DFT results

Formula & Space group & System & Functional & Remark & Result \\
\hline
monoclinic CsC$_2$O$_2$ & C2/m & B atom occupying a C lattice site (B$_\text{C}$), 1-in-16 replacement & DFT-LDA & doubtful: it includes the strain energy of another functional's geometry & substitution energy -0.42 eV \\
orthorhombic Sc$_3$Cu & Pnma & Zn atom occupying a Cu lattice site (Zn$_\text{Cu}$), 1-in-8 replacement & BEEF-vdW & - & calculated gap between filled and empty levels 0.000 eV \\
monoclinic Fe$_4$B$_3$(001) slab & C2/c & 11.1 Å thick & DFT-LDA & - & density of states within about 0.2 eV of the Fermi level 0.639 states/eV per atom; spin polarisation near the Fermi level -41.63 %; largest spin moment on one atom 2.421 μB \\
cubic CuAuSn(110) slab & F-43m & 6.4 Å thick & HSE06 hybrid DFT & doubtful & work function 4.42 eV \\
MoRh2 & Pnma & - & r2SCAN+SOC & doubtful: it includes the strain energy of another functional's geometry & formation energy -0.26 eV per atom \\
monoclinic TiCoNi$_2$Si$_2$ & P2$_1$/m & neutral antisite Ti on the Si sublattice (Ti$_\text{Si}$) (7-fold site), 24-atom simulation cell, with respect to the elemental phases & DFT-LDA & doubtful: it includes the strain energy of another functional's geometry & formation energy 1.15 eV \\
monoclinic Pd$_5$Al$_6$ & C2/m & - & HSE06 hybrid DFT & - & density of states within about 0.4 eV of the Fermi level 0.253 states/eV per atom \\
orthorhombic Hf$_3$Pd$_4$Si$_4$ & Immm & Ge atom occupying a Si lattice site (Ge$_\text{Si}$) (next to 6 Hf, 2 Pd and 1 Si), dopant: Ge, 5% & DFT (PBEsol) & - & density of states within about 0.4 eV of the Fermi level 0.331 states/eV per atom \\
monoclinic TaNbAs$_2$ & Pc & - & PET-MAD-S 1.6 (machine-learned potential) & - & formation energy -0.71 eV per atom \\
HfZrCSb & P-3m1 & (11-20) surface, 6.8 Å film & HSE06 hybrid DFT & - & calculated band gap 0.00 eV \\
Co2AuCu3Sn6 & P312 & (11-20) surface, 10.6 Å film & r2SCAN meta-GGA & - & density of states within about 0.2 eV of the Fermi level 0.629 states/eV per atom \\
Cu2RhSe4 & P2/m & (001) surface, 17.1 Å film & DFT (PBEsol) & - & density of states within about 0.2 eV of the Fermi level 0.350 states/eV per atom \\
monoclinic VSn$_2$PtS$_8$ & Cm & ultrathin sheet, N = 2 layers & HSE06+D3(BJ) & - & net magnetic moment 0.08 μB per atom \\
trigonal Sc$_3$Si$_5$ & P31m & neutral Si interstitial (Si$_\text{i}$), 24-atom supercell & r2SCAN meta-GGA & - & largest shift of a host atom 0.303 Å \\
Ir2Si & Fm-3m & (311) surface, 11.8 Å film & r2SCAN meta-GGA & - & density of states within about 0.2 eV of the Fermi level 0.801 states/eV per atom \\
trigonal Zr$_2$Ni$_3$CuGa$_2$(11-20) slab & P3m1 & 10.2 Å thick & HSE06 hybrid DFT & - & density of states within about 0.2 eV of the Fermi level 0.507 states/eV per atom \\
monoclinic Ba$_2$ZnNAs(010) slab & P2$_1$/m & 4.1 Å thick & BEEF-vdW & - & electron affinity 2.11 eV \\
monoclinic Fr$_2$Na$_3$Br$_5$ & C2/m & neutral interstitial O atom (O$_\text{i}$), 30-atom supercell & LAK & doubtful: differences from other cells or methods may come from unequal k-meshes, smearings or other settings & largest spin moment on one atom 1.294 μB \\
trigonal RbCrSe$_2$(11-20) slab & P-3m1 & 5.7 Å thick & DFT (PBEsol) & - & work function 3.30 eV \\
tetragonal TiTe & P4/nmm & ultrathin sheet, number of layers: 1 & r2SCAN meta-GGA & - & density of states within about 0.2 eV of the Fermi level 0.794 states/eV per atom \\
orthorhombic PtNi$_2$ & Cmcm & - & optB88-vdW & - & density of states within about 0.2 eV of the Fermi level 1.510 states/eV per atom; spin polarisation near the Fermi level -66.21 %; largest spin moment on one atom 0.706 μB \\
tetragonal Ba$_3$ZrTa$_2$O$_9$ & P4/mmm & neutral Zr interstitial (Zr$_\text{i}$), 30-atom simulation cell, with respect to the elemental phases & r2SCAN-L & doubtful: it includes the strain energy of another functional's geometry & formation energy 7.35 eV \\
trigonal Y$_3$AuAl$_3$Si$_2$ & P31m & neutral Si vacancy defect (Vac$_\text{Si}$), 27-atom simulation cell, with respect to the elemental phases & DFT (PBEsol) & - & formation energy 2.02 eV \\
monoclinic ZrTi$_7$C$_4$ & Pm & neutral C vacancy defect (Vac$_\text{C}$) (site 3 of 3), 36-atom simulation cell, with respect to the elemental phases & PET-MAD-S 1.6 (machine-learned potential) & - & formation energy 3.29 eV \\